Simulation summary

According to HSE06+D3(BJ), triclinic C8H5BrN2O6 (space group P-1) has a calculated smallest direct gap of 3.668 eV.

According to r2SCAN meta-GGA, In3GaO (space group Pm-3m) has a formation energy of -0.2 eV/atom.

At the RS-DDH level, tetragonal Rb4HfSe4 (space group I-42m) (+2.25% (001) biaxial strain, out-of-plane dimension fixed) shows a calculated band gap of 4.2 eV.

According to HSE06+D3(BJ), triclinic C5H6N2O5 (space group P-1) ((001) in-plane biaxial strain of -1.2%) has an electron effective mass of 5.03 m_e.